DFT results

- potassium rhodium oxide KRh₂O₄ (space group Pm): r²SCAN number of 3p electrons per potassium atom in filled states 6.0, centroid of the occupied K 3p PDOS (EF = 0) -13.49 eV, number of 4d electrons per rhodium atom in filled states 7.2, centroid of the occupied Rh 4d PDOS (EF = 0) -2.69 eV, number of 2p electrons per oxygen atom in filled states 4.9, centroid of the occupied O 2p PDOS (EF = 0) -4.17 eV
- Yb2WO6 (space group P2/c): r²SCAN number of 5d electrons per ytterbium atom in filled states 1.1, occupied Yb 5d band center relative to the valence band maximum -3.59 eV, number of 4f electrons per ytterbium atom in filled states 13, occupied Yb 4f band center relative to the valence band maximum -1.44 eV, number of 5d electrons per tungsten atom in filled states 3.0, occupied W 5d band center relative to the valence band maximum -4.91 eV
- zirconium copper arsenide ZrCuAs₂ (space group P4/nmm): r²SCAN number of 4p electrons per arsenic atom in filled states 3.7, centroid of the occupied As 4p PDOS (EF = 0) -4.50 eV
- lanthanum manganese nitride La₃Mn₂N₆ (space group I4/mmm): r²SCAN number of 5d electrons per lanthanum atom in filled states 1.4, centroid of the occupied La 5d PDOS (EF = 0) -2.72 eV, number of 4f electrons per lanthanum atom in filled states 0.2, centroid of the occupied La 4f PDOS (EF = 0) -1.69 eV, number of 3d electrons per manganese atom in filled states 5.1, centroid of the occupied Mn 3d PDOS (EF = 0) -3.21 eV
- intermetallic Y₂NiIr₄Ga₃ (space group P-4m2): r²SCAN number of 4s electrons per gallium atom in filled states 1.2, centroid of the occupied Ga 4s PDOS (EF = 0) -7.38 eV, number of 4p electrons per gallium atom in filled states 2.3, centroid of the occupied Ga 4p PDOS (EF = 0) -3.55 eV
- zirconium indium antimonide Zr₁₂In₃Sb (space group Pmmm): r²SCAN number of 4d electrons per zirconium atom in filled states 3.1, centroid of the occupied Zr 4d PDOS (EF = 0) -1.44 eV, number of 5s electrons per indium atom in filled states 1.1, centroid of the occupied In 5s PDOS (EF = 0) -6.27 eV, number of 5p electrons per indium atom in filled states 2.6, centroid of the occupied In 5p PDOS (EF = 0) -2.24 eV
- C₁₆H₁₇ClN₄OS (space group P-1): r2SCAN+rVV10 number of 2p electrons per carbon atom in filled states 2.7, occupied C 2p band center relative to the valence band maximum -5.07 eV, number of 1s electrons per hydrogen atom in filled states 0.6, occupied H 1s band center relative to the valence band maximum -5.43 eV, number of 2p electrons per oxygen atom in filled states 4.6, occupied O 2p band center relative to the valence band maximum -3.99 eV
- intermetallic Y₃MnFe₈ (space group R3m): r²SCAN number of 4d electrons per yttrium atom in filled states 2.5, centroid of the occupied Y 4d PDOS (EF = 0) -1.89 eV, number of 3d electrons per manganese atom in filled states 5.5, centroid of the occupied Mn 3d PDOS (EF = 0) -2.46 eV, number of 3d electrons per iron atom in filled states 6.8, centroid of the occupied Fe 3d PDOS (EF = 0) -2.10 eV
- intermetallic CoGa₄ (space group R-3m): r²SCAN number of 3d electrons per cobalt atom in filled states 8.0, centroid of the occupied Co 3d PDOS (EF = 0) -1.66 eV, number of 4s electrons per gallium atom in filled states 1.1, centroid of the occupied Ga 4s PDOS (EF = 0) -6.22 eV, number of 4p electrons per gallium atom in filled states 2.0, centroid of the occupied Ga 4p PDOS (EF = 0) -3.57 eV
- LaRh₃BP (space group Cmcm): r²SCAN number of 5d electrons per lanthanum atom in filled states 1.9, centroid of the occupied La 5d PDOS (EF = 0) -3.06 eV, number of 4f electrons per lanthanum atom in filled states 0.2, centroid of the occupied La 4f PDOS (EF = 0) -2.07 eV, number of 4d electrons per rhodium atom in filled states 8.2, centroid of the occupied Rh 4d PDOS (EF = 0) -3.29 eV
- intermetallic Sr₈In (space group I4/mmm): r²SCAN number of 5s electrons per indium atom in filled states 1.8, centroid of the occupied In 5s PDOS (EF = 0) -4.80 eV, number of 5p electrons per indium atom in filled states 3.7, centroid of the occupied In 5p PDOS (EF = 0) -0.83 eV
- intermetallic Li₂PdGa (space group F-43m): r²SCAN number of 4d electrons per palladium atom in filled states 9.4, centroid of the occupied Pd 4d PDOS (EF = 0) -3.28 eV, number of 4s electrons per gallium atom in filled states 1.3, centroid of the occupied Ga 4s PDOS (EF = 0) -6.53 eV, number of 4p electrons per gallium atom in filled states 2.6, centroid of the occupied Ga 4p PDOS (EF = 0) -2.41 eV
- C₁₆H₁₂Cl₂OS (space group P2₁): r2SCAN+rVV10 number of 3p electrons per sulfur atom in filled states 3.8, occupied S 3p band center relative to the valence band maximum -3.24 eV, number of 3p electrons per chlorine atom in filled states 5.0, occupied Cl 3p band center relative to the valence band maximum -4.44 eV
- C₂₂H₂₄N₆O₁₂Zn₂ (space group P-1): r2SCAN+rVV10 number of 2p electrons per carbon atom in filled states 2.6, occupied C 2p band center relative to the valence band maximum -4.70 eV, number of 2p electrons per oxygen atom in filled states 4.9, occupied O 2p band center relative to the valence band maximum -3.02 eV
- yttrium zirconium copper silicide YZrCu₄Si₄ (space group P4/mmm): r²SCAN number of 4d electrons per yttrium atom in filled states 2.4, centroid of the occupied Y 4d PDOS (EF = 0) -3.15 eV, number of 4d electrons per zirconium atom in filled states 3.2, centroid of the occupied Zr 4d PDOS (EF = 0) -2.80 eV, number of 3d electrons per copper atom in filled states 9.7, centroid of the occupied Cu 3d PDOS (EF = 0) -4.27 eV
- gadolinium nickel aluminum germanide GdNiAl₄Ge₂ (space group R-3m): r²SCAN number of 3p electrons per aluminum atom in filled states 2.0, centroid of the occupied Al 3p PDOS (EF = 0) -3.86 eV, number of 4s electrons per germanium atom in filled states 1.3, centroid of the occupied Ge 4s PDOS (EF = 0) -8.82 eV, number of 4p electrons per germanium atom in filled states 3.2, centroid of the occupied Ge 4p PDOS (EF = 0) -2.81 eV
- Ba₆PSe₂Cl₃ (space group C2/m): r2SCAN+rVV10 number of 3p electrons per chlorine atom in filled states 5.8, centroid of the occupied Cl 3p PDOS (EF = 0) -6.66 eV
- TlLaP₂S₆ (space group P2₁/c): r2SCAN+rVV10 number of 3p electrons per phosphorus atom in filled states 2.9, number of 3p electrons per sulfur atom in filled states 4.5, occupied S 3p band center relative to the valence band maximum -2.32 eV
- iridium indium silicide Ir₂InSi₂ (space group I4/mmm): r²SCAN number of 5d electrons per iridium atom in filled states 8.1, centroid of the occupied Ir 5d PDOS (EF = 0) -3.94 eV, number of 5s electrons per indium atom in filled states 1.2, centroid of the occupied In 5s PDOS (EF = 0) -6.14 eV, number of 5p electrons per indium atom in filled states 2.1, centroid of the occupied In 5p PDOS (EF = 0) -3.82 eV
- InH₃Br₆ (space group R-3): r2SCAN+rVV10 number of 5s electrons per indium atom in filled states 0.9, occupied In 5s band center relative to the valence band maximum -5.53 eV, number of 5p electrons per indium atom in filled states 1.5, number of 1s electrons per hydrogen atom in filled states 0.6, occupied H 1s band center relative to the valence band maximum -4.77 eV, number of 4p electrons per bromine atom in filled states 5.3
- intermetallic ScAg₅Zn₂ (space group Amm2): r²SCAN number of 3d electrons per scandium atom in filled states 2.0, centroid of the occupied Sc 3d PDOS (EF = 0) -2.06 eV, number of 4d electrons per silver atom in filled states 9.8, centroid of the occupied Ag 4d PDOS (EF = 0) -5.14 eV, number of 3d electrons per zinc atom in filled states 10, centroid of the occupied Zn 3d PDOS (EF = 0) -7.56 eV
- indium zirconium sulfide InZr₅S₈ (space group Cm): r²SCAN number of 5s electrons per indium atom in filled states 1.8, centroid of the occupied In 5s PDOS (EF = 0) -4.17 eV, number of 5p electrons per indium atom in filled states 0.9, number of 4d electrons per zirconium atom in filled states 2.9, number of 3p electrons per sulfur atom in filled states 4.6, centroid of the occupied S 3p PDOS (EF = 0) -4.32 eV
- Zn3(PO4)2·H2O (space group P21/c): r²SCAN number of 3d electrons per zinc atom in filled states 9.9, occupied Zn 3d band center relative to the valence band maximum -4.14 eV, number of 1s electrons per hydrogen atom in filled states 0.4, occupied H 1s band center relative to the valence band maximum -6.92 eV, number of 3p electrons per phosphorus atom in filled states 1.0, occupied P 3p band center relative to the valence band maximum -5.35 eV
- intermetallic Sr₃Rh₂Ga₄ (space group C2/m): r²SCAN number of 4d electrons per rhodium atom in filled states 8.5, centroid of the occupied Rh 4d PDOS (EF = 0) -2.26 eV, number of 4s electrons per gallium atom in filled states 1.4, centroid of the occupied Ga 4s PDOS (EF = 0) -6.14 eV, number of 4p electrons per gallium atom in filled states 2.4, centroid of the occupied Ga 4p PDOS (EF = 0) -1.92 eV